When C6 Nb3 Si2 Ti1 (P3m1, trigonal) is calculated with PET-OMAD-S (machine-learned potential), the volume per atom is 12.6 Å³/atom. We ran GGA-PBE on Ge2 Mn3 Si1 Zr3 (P-62m, hexagonal) and found that its volume per atom is 16.4 Å³/atom.